Simulation summary

tetragonal YCo₂Si₂ [I4/mmm]
functional: r2SCAN
D(E) averaged from about 0.4 eV below to about 0.4 eV above E_F: 0.511 states/eV per atom

monoclinic AgIr₂Cu₂₁ [P2/m]
functional: PBEsol
D(E) averaged from about 0.4 eV below to about 0.4 eV above E_F: 0.455 states/eV per atom